DFT results

Within HSE06, SnPS3 (space group R-3) (-3% uniaxial strain along [11-20]) (remark: doubtful: the cells may differ in a second way, such as a distortion that only some of them made, so their differences needn't come from the stated change) is found to have a computed E_gap of 1.9 eV.

CaScZn4 (space group Pmmm) (+2% (001) biaxial strain, out-of-plane dimension fixed) was studied in HSE06, where its computed E_gap equals 0.0 eV.

Within LDA, delafossite CuAlO2 (space group R-3m) is found to have a computed E_gap of 2.2 eV.

Within WC, Cd2O8Sn3 (space group C2/m) is found to have a computed E_gap of 1.0 eV.

Cl5ORb2W (space group I4mm) (-0.75% uniaxial strain parallel to [001]) was studied in HSE06, where its computed E_gap equals 0.0 eV.

When Al0.5In0.5N (alloy, wurtzite, P63mc) is measured, the optical gap is 2.56 eV (film, sputtered on sapphire, degenerate n-type 10^20-10^21 cm-3, Burstein-Moss shifted). InAlN2 (space group P3m1) (+0.75% uniaxial strain along [0001]) was studied in DSH, where its computed E_gap equals 1.8 eV.

Cl6PbTl2 (space group P-3m1) was studied in r²SCAN, where its computed E_gap equals 1.5 eV.

CaGe2Ru2 (space group I4/mmm) was studied in HISS, where its computed E_gap equals 0.0 eV.

PbSi2Sn3 (space group Imm2) (+1.2% (100) biaxial strain) was studied in BEEF-vdW, where its computed E_gap equals 0.0 eV.

Within HISS, MoW3O12 (space group Pm) is found to have a computed E_gap of 3.2 eV.

Within HSE06, B4MoNbTi2 (space group Amm2) is found to have a computed E_gap of 0.0 eV.

Within HSE06, CoRhTa (space group C2/m) (-1.5% (001) biaxial strain, out-of-plane dimension fixed) is found to have a computed E_gap of 0.0 eV.

FeH6Zn2 (space group Fm-3m) was studied in PBEsol, where its computed E_gap equals 2.0 eV.

Sn2Ge2Se3Te (space group Pm) was studied in HSE06, where its computed E_gap equals 0.8 eV.

Al3V2 (space group C2/m) (+2% [001] uniaxial strain, lateral dimensions fixed) was studied in MN15-L, where its computed E_gap equals 0.0 eV.

AlGa2InSb4 (space group Amm2) (-1% (100) biaxial strain) was studied in r2SCAN+D4, where its computed E_gap equals 0.5 eV.

Within SCAN, AlGePd5 (space group P4/mmm) (cell parameters taken from Pd5SnGe) is found to have a computed E_gap of 0.0 eV.

CdHgMgS4Zn (space group Pm) was studied in evGW@r2SCAN, where its computed E_gap equals 2.8 eV.

Cd2Mg2SeTe3 (space group Fmm2) was studied in evGW0@r2SCAN, where its computed E_gap equals 2.7 eV.

In experiments on MoRh (phase not stated), the band gap is 0 eV (a metal, no gap). Within HSEsol, MoRh (space group Cmmm) is found to have a computed E_gap of 0.0 eV.

GeP (germanium phosphide) (space group C2/m) was studied in rVV10, where its computed E_gap equals 0.0 eV.

InAl3N3As (space group R3m) (+1.5% biaxial strain in the (0001) plane) was studied in HSE12s+SOC, where its computed E_gap equals 0.0 eV.

Ag3Cd2 (space group Immm) was studied in HSE06, where its computed E_gap equals 0.0 eV.

Within Hartree-Fock, Cd2Pb4SeTe5 (space group P3m1) is found to have a computed E_gap of 4.6 eV.